Calculated properties

According to r2SCAN+rVV10, the KF(100) [Fm-3m]/SrZnF4(001) [I41/a] interface has a work of interfacial separation of 0.575 J/m², a shortest interfacial contact distance of 2.50 Å and an interface dipole Δ of -1.86 eV.

According to r2SCAN+rVV10, P63/m Si3N4(10-10) on F-43m AlAs(110) has a work of interfacial separation of 1.76 J/m², a shortest interfacial contact distance of 1.85 Å and an interface dipole Δ of 1.75 eV.

At the r2SCAN+rVV10 level, P6/mmm ScB2(0001) on P63mc AlN(0001)B, fit 2 (remark: this method failed a lab check: work of separation) shows a work of interfacial separation of 4.65 J/m².

According to r2SCAN+rVV10, P42/mnm SnO2(100) on Pnma SrZrO3(001) has a work of interfacial separation of 2.71 J/m², a shortest interfacial contact distance of 1.99 Å and an interface dipole Δ of 2.11 eV.

According to r2SCAN+rVV10, the NaF(100) [Fm-3m]/BeO(10-10) [P63mc] interface, coincidence cell 2 has a work of interfacial separation of 0.729 J/m², a shortest interfacial contact distance of 1.66 Å and an interface dipole Δ of -2.15 eV.

According to r2SCAN+rVV10, the LiF(100) [Fm-3m]/La4Ti3O12(10-14) [R-3] interface has a work of interfacial separation of 0.557 J/m², a shortest interfacial contact distance of 1.88 Å and an interface dipole Δ of 0.0868 eV.

At the r2SCAN+rVV10 level, the Ca4As2O(101) [I4/mmm]/KNdTe2(0001) [R-3m] interface shows a work of interfacial separation of 0.794 J/m², a shortest interfacial contact distance of 3.16 Å and an interface dipole Δ of 1.50 eV.

At the r2SCAN+rVV10 level, the LaInO3(100) [Pnma]/CuGaSe2(110) [I-42d] interface shows a work of interfacial separation of 1.10 J/m², a shortest interfacial contact distance of 1.89 Å and an interface dipole Δ of -1.06 eV.

At the r2SCAN+rVV10 level, the PbF2(111) [Fm-3m]/Cs2PtCl6(111) [Fm-3m] interface shows a work of interfacial separation of 0.299 J/m², a shortest interfacial contact distance of 2.81 Å and an interface dipole Δ of 0.406 eV.

According to r2SCAN+rVV10, the BiVO4(010) [C2/c]/AgTcO4(001) [I41/a] interface has a work of interfacial separation of 0.974 J/m², a shortest interfacial contact distance of 2.48 Å and an interface dipole Δ of 0.0985 eV.

At the r2SCAN+rVV10 level, the Cu(110) [Fm-3m]/PtCoO2(01-12) [R-3m] interface, coincidence cell 2 shows a work of interfacial separation of 2.19 J/m², a shortest interfacial contact distance of 1.98 Å and a work function of Cu minus that of PtCoO2 of -0.512 eV.

At the r2SCAN+rVV10 level, Re(0001) on top of TiO2(101) (rutile type) (remark: this method failed a lab check: a work of adhesion's change between two substrates) shows a work of separation (WoS) of 1.69 J/m², an adhesion work (no more than twice the surface energy of the metal) of 1.69 J/m² and a contact angle (CA) of 118 deg.

At the r2SCAN+rVV10 level, the ZrAl3(001) [I4/mmm]/BaSnO3(100) [Pm-3m] interface (remark: this method failed a lab check: work of separation) shows a work of interfacial separation of 3.07 J/m².

At the r2SCAN+rVV10 level, the LaRh(010) [Cmcm]/MgO(100) [Fm-3m] interface (remark: this method failed a lab check: work of separation) shows a work of interfacial separation of 0.555 J/m².

At the r2SCAN+rVV10 level, the NaF(100) [Fm-3m]/Cs2PtC2(11-20) [P-3m1] interface shows a work of interfacial separation of 0.330 J/m², a shortest interfacial contact distance of 2.94 Å and an interface dipole Δ of 0.157 eV.

According to r2SCAN+rVV10, the Co(100) [Fm-3m]/ZnS(100) [F-43m] interface (remark: this method failed a lab check: work of separation) has a work of interfacial separation of 2.06 J/m².